Computed values

nitrided SiO2 on the polar faces of 4H-SiC, C atom (bonded to 1 H at 1.11 Å and 3 Si at 1.90 to 1.97 Å; bonded to the added H; 3.8 Å into the 4H-SiC from the interface at the Si face (0001) of 4H-SiC) at interstitial H (charge +1; 4.5 Å into the 4H-SiC from the interface at the Si face (0001) of 4H-SiC) in a stack by HSE06 (remark: one small model of the interface) -> IAO partial charge on C in the ground state -0.97 e
amorphous indium gallium zinc oxide with an atomic ratio of In:Ga:Zn = 2:1:1, O atom (bonded to 2 Ga and 1 Zn; 2.34 Å from the defect) at an O vacancy (charge +2; the missing O was bonded to 2 In and 2 Zn; nearest metals Zn at 1.8 Å, Zn at 2.1 Å, In at 2.3 Å, In at 2.7 Å and Ga at 3.3 Å) by LAK on r²SCAN geometries (remark: such values missed their lab check; a learned potential made the glass; includes a lasting rearrangement of the glass) -> NQCC C_Q for ¹⁷O 5.06 MHz
the reaction CH2CNHCH2* → CH2CNHCH* + H* on Co(0001) by optB88-vdW//rev-vdW-DF2 (remark: not checked against measurements) -> ΔE_r (each adsorbed species calculated separately) -0.07 eV
amorphous indium gallium zinc oxide with an atomic ratio of In:Ga:Zn = 3:1:2, Zn atom (neighbours O at 1.91, 1.92, 1.96 and 2.02 Å; nearest metal In at 3.08 Å), quenched structure 5, no defects by HSE06 ΔSCF on r²SCAN geometries (remark: not checked against measurements; a learned potential made the glass) -> Zn 2p chemical shift in binding energy, referenced to the average of all Zn sites in the defect-free film -0.28 eV
single Co atom adsorbed on the bare (001) surface of W2N in the tetragonal β-Mo2N structure by rev-vdW-DF2 (remark: the surface is metastable, as it has a lower form) -> adatom–N bond length (shortest) at the lowest-barrier diffusion transition state 2.31 Å, perpendicular height at the transition state for the most favourable hop, referenced to the clean surface's highest atom 1.54 Å, Bader charge at the transition state of the lowest-barrier hop -0.14 e, abs(m_s) of the adatom from Hirshfeld partitioning, saddle point of the lowest-barrier hop 1.35 μ_B
O vacancy decorated with 2 H atoms near the amorphous HfO2/amorphous InGaZn4O7 interface, d_int = 0.2 Å (in a-HfO2, from interface #1) by r2SCAN (remark: one site in one model; shallow levels aren't counted; the passivant doesn't stay bonded at the defect; the defect moves or rebonds away from this site) -> charge state stable throughout the band gap of amorphous InGaZn4O7 4 e
gaseous Pd(iPrCp)2 by ωB97M-V//PBE0-D3(BJ) (remark: a ground state's spin is unsure) -> singlet-state energy minus triplet-state energy 2.9 kJ mol⁻¹
reaction CH2NH2* → CH2* + NH2* on Mo/Si-terminated tetragonal MoSi2(110) by r²SCAN+rVV10//rev-vdW-DF2 (remark: the same calculation in rev-vdW-DF2 missed its lab check) -> forward barrier E_a,fwd, referenced to the adsorbed reactant 1.26 eV
α-cristobalite SiO2(101) with a single-silanol density of 4.9 nm⁻², band of the O-H stretch of hydrogen-bonded OH bonded to Hf and Si (one mode per cell) at the reacting site after the step O-H* + HfCl4 → O-HfCl3* + HCl, simulation cell of 1.6 nm² by rev-vdW-DF2 (remark: the product may have lower forms) -> mean internuclear distance r of the bonds taking part in the stretch 0.990 Å
hexagonal Ru (P63/mmc), Sn replacing Ru at the peak of the γ-surface path for a 1/3[1-100] displacement on (0001) by r2SCAN -> Bader charge on Sn at the site closest to the fault plane 0.56 e, nearest-neighbor distance of Sn on the site nearest the fault plane 2.69 Å, Bader charge on Sn in the bulk-like region far from the fault 0.63 e, distance between Sn and its closest neighboring atom, far from the fault 2.721 Å, relaxation volume far from the fault 5.8 Å^3
GaN(10-10)-supported W_4 cluster (bare support), adsorption only, no surface reaction by PBEsol (remark: the same calculation in r2SCAN+rVV10 missed its lab check; rests on an intact structure that is metastable against reacting with the surface; the flat form isn't level) -> energy of the heaped or upright form less the flat-lying form 0.53 eV
4H-SiC (P63mc), Mn_Si, 4H polytype, charge +1, spin 1, on the hexagonal site of Si, about C3v symmetry, nucleus: Mn with 4 C at 1.91 to 1.92 Å, part of the defect and with the most spin by DD-PBE0 on HSE06 geometries (remark: transition-metal guests' couplings missed their lab check; may be spin-contaminated; the orbital term is left out, and may be large) -> ⁵⁵Mn isotropic hyperfine coupling constant -70.5 MHz, axial hyperfine constant b(⁵⁵Mn) (A∥ = A_iso + 2b) 1.06 MHz
hydroxylated (0001) surface of α-Al2O3 with a bridging OH density of 15.3 nm⁻², Zr atom (bonded to 4 N, and to O of the surface) of intact adsorbed Zr(NMe2)4, coverage 0.73 × 10¹⁴ cm⁻² by r²SCAN on r²SCAN+rVV10 geometries -> net Bader charge of the zirconium atom in the ground state 2.41 e, Bader charge on Zr in the core-hole state, including the charge of the hole 2.31 e, ΔN_Bader of the adsorbate (core-hole state minus ground state, overestimates charge transfer) 0.15
elementary step CH2OH* → CH2* + OH* on Si-terminated IrSi(011) (b < a < c setting) by harmonic transition-state theory on optB88-vdW//rev-vdW-DF2 (remark: the same calculation in rev-vdW-DF2 missed its lab check on barriers) -> decadic logarithm of the forward rate coefficient in s⁻¹ at 200 °C 12.6, decadic logarithm of the forward rate coefficient in s⁻¹ at 300 °C 12.7, decadic logarithm of the forward rate coefficient in s⁻¹ at 400 °C 12.7, log₁₀(k_−1/s⁻¹), reverse step, per site with θ = 1 for each reacting adsorbate, T = 300 °C 0.2
porous low-k organosilicate glass (SiCOH) with two methyl groups per three Si atoms (simulated as Si27C18O45H54), one NH3 molecule, TS geometry at one supercell's bottleneck, centred 2.65 Å from the nearest atom of the empty host, with a closest N–H contact of 2.60 Å by r²SCAN+rVV10 (remark: the glass is a bond-switching model) -> net Bader charge on the molecule 0.01 e, length of the molecule's longest bond 1.019 Å, maximum displacement d_max of any glass atom 0.08 Å, energy cost of deforming the glass 0.01 eV
O vacancy decorated with 2 H atoms near the amorphous HfO2/amorphous InGa3Zn2O8 interface, d_int = 6.3 Å (in a-InGa3Zn2O8, from interface #1) by r2SCAN (remark: one site in one model; a nearby site is lower; a lower state of another sort isn't counted; a lower structure may be missing; the passivant doesn't stay bonded at the defect; the defect moves or rebonds away from this site; includes a wider rearrangement of the stack; not checked against measurements) -> dissociation energy into 2 separate interstitial H atoms 4.9 Å into amorphous InGa3Zn2O8 (positive if bound), Fermi level at the valence band maximum of amorphous InGa3Zn2O8 -0.39 eV, E_b (positive = bound) vs. 2 isolated interstitial H atoms 4.9 Å into a-InGa3Zn2O8, E_F at midgap of a-InGa3Zn2O8 -0.39 eV
silicon-rich amorphous SiN:H containing 13 at.% hydrogen (modeled as Si52N56H16), reaction Si-N + H2O → Si-OH + H-N of one molecule with one Si-N bond, bond with min. E_TS among those tested by r²SCAN+rVV10 (remark: barely checked against measurements; the glass is a bond-switching model; probably about 0.2 eV too low, to judge by coupled cluster on molecules) -> activation energy relative to the molecule's lowest-energy state next to the bond 0.43 eV
Mg and Ta co-doped wurtzite AlN (4.17% and 2.08% of cation sites, respectively), stress-free, Al45Mg2TaN48 SQS supercell, one configuration by r2SCAN -> ε_⊥(0) relative to c at fixed strain 7.99, static k value along c at fixed strain 9.61
vacuum-separated HfO2 (110) slab containing 8 cation layers and constructed from the monoclinic structure (space group P21/c), pristine surfaces, ε_biaxial = -3% by PBEsol on r²SCAN+rVV10 geometries (remark: not checked against measurements) -> specific surface energy (mean of both faces, relative to the equally strained crystal) 1.68 J m⁻², energy above the unstrained bulk P21/c phase 542.3 meV per cation, ΔE_bulk of the parent crystal at the same strain vs. the strain-free m-phase (P21/c) 74.8 meV per cation, magnitude of the vacuum-level step across the film 0.00 eV
freestanding (111)-oriented cubic Fm-3m ZrO2 thin film with a thickness of 2 cation layers, clean slab with symmetry constraints by r²SCAN+rVV10 (remark: not checked against measurements) -> parent bulk phase energy with the monoclinic (P21/c) bulk set to zero 138.1 meV per cation
gas-phase reaction RuCp(dmpd) + NH3 → Ru(dmpd)(NH2) + CpH, dmpd: 2,4-dimethylpentadienyl by transition-state theory on ωB97M(2)//PBE0-D3(BJ) (remark: not checked against measurements; the saddle lies below the separated products; the barrier from the reactants' complex may be much higher) -> log10 of the pseudo-first-order rate coefficient (s⁻¹) at 200 °C under 100 Pa of the co-reactant -20.7, log10 of the pseudo-first-order rate coefficient (s⁻¹) at 300 °C under 100 Pa of the co-reactant -16.4, log10 of the pseudo-first-order rate coefficient (s⁻¹) at 400 °C under 100 Pa of the co-reactant -13.7
B2* → 2 B* on Si-terminated PtSi(011) (b < a < c setting) by rev-vdW-DF2 (remark: the saddle has no imaginary mode on a rigid slab; the barrier may be too low, as DFT didn't follow the whole path) -> d(B–B) at the saddle point for the bond being cleaved 2.40 Å, net atomic Bader charges summed over the adsorbate in the transition state -1.14 e, ZPE(TS) − ZPE(reactant state) -0.02 eV
a-InGaZnO4 model prepared by cooling at 3 K/ps, In atom (bonded to 6 O; 2.64 Å from the defect) at interstitial H (charge -1; as a hydroxyl; nearest metals Ga at 2.4 Å, Ga at 2.4 Å, In at 2.6 Å, In at 2.7 Å and In at 2.9 Å) by HSE06 on r²SCAN geometries (remark: such values missed their lab check, which had only other elements; a learned potential made the glass; metals trap two of the electrons, and in HSE06 such forms are almost never as stable as charge +1; the sign means little, as η is near 1) -> C_Q(¹¹⁵In) -286 MHz
the reactant complex of the gas-phase oxidative addition MoCl4 + SiH4 → MoH(SiH3)Cl4, triplet by ωB97X-D3(BJ) -> silicon–hydrogen distance for the bond that the reaction cleaves 1.51 Å, Si-H MBO (bond broken on reaction) 0.69, Mo–Si distance (bond formed in the reaction) 3.17 Å, bond order (Mayer) of the Mo–Si bond formed on going from reactants to products 0.19, Mo–H distance (bond formed in the reaction) 2.01 Å, bond order (Mayer) of the Mo–H bond formed on going from reactants to products 0.23
RhAl (Pm-3m), Rh-Al divacancy by RPBE (remark: the same calculation in r2SCAN missed its lab check on diffusion in compounds) -> effective energy of formation of the defect at 300 °C, stoichiometric crystal 1.72 eV
an isolated pair of neutral Al and Ba atoms, lowest electronic state found, relative to the separate atoms by scalar-relativistic PBE0 (remark: not checked against measurements) -> interatomic potential at 1.2 Å 71.64 eV, interatomic potential at 1.3 Å 50.95 eV, interatomic potential at 1.4 Å 35.80 eV, interatomic potential at 1.5 Å 25.01 eV, interatomic potential at 1.6 Å 17.42 eV, interatomic potential at 1.8 Å 8.405 eV
clean molybdenum (110) surface, reaction Mo-[C3H7Si]* + MoO2Cl2 → Mo-MoOCl2(O[C3H7Si])* at a full inhibitor layer of trichloro(propyl)silane (bound by Si(nPr)Cl3 → SiC3H7* + 3 Cl*; 2.0 per nm²), at a gas pressure of 10 Pa, in a 1.54 nm² simulation cell by transition-state theory on r²SCAN+rVV10 (remark: not checked against measurements; from a constrained structure, not a true saddle; the top may be a constrained point on the way into the layer; with estimated vibrations) -> base-10 logarithm of the Arrhenius A factor for reaction from the adsorbed precursor state in s⁻¹ at 400 °C 12.2, log k (base 10, k in s⁻¹) for the surface reaction from the adsorbed state at 400 °C 11.0
polar orthorhombic (Pca21) ZrO2 with Y on 6.25% of the cation sites and compensating vacancies on 1.56% of the O sites, (001) film at -1% biaxial strain, one quasi-random Zr30Y2O63 cell by r²SCAN+rVV10 -> mean Bader net atomic charge on yttrium 2.24 e, mean Bader net atomic charge on zirconium 2.68 e, mean Bader net atomic charge on oxygen -1.35 e
clean Ge(001)-2x1, reaction As4(g) → As4* (adsorption of a growth species), surface supercell of 2.56 nm² by HSE06-D3(BJ)//r²SCAN+rVV10 (remark: not checked against measurements) -> adsorbate binding energy E_b (negative if bound) -1.74 eV
HfF4 (100), reaction Hf(CH3)* + F* + CH4(g) → Hf(CH3)2* + HF(g) at a top Hf atom (originally bonded to 6 F), cell area 1.52 nm² by ωB97M-V//r²SCAN+rVV10 (remark: not checked against measurements) -> reaction energy for uptake of the ligand 2.52 eV
the gas-phase dissociation GaMe(OEt)⁺ → GaMe + OEt⁺ (rearranged) by ωB97M-V//ωB97X-D3(BJ) (remark: not checked against measurements) -> dissociation energy (T = 0 K) 2.04 eV
CH2CN(CH2)CH2* dissociation to CH2CNCH2* + CH2* on NiSi2(111)-Si by rev-vdW-DF2 -> N–C distance in the transition state, breaking bond 2.49 Å, abs(ν_imag) at the TS, rigid slab 161 1/cm, net atomic Bader charges summed over the adsorbate in the transition state -2.36 e, ZPE(TS) − ZPE(reactant state) -0.14 eV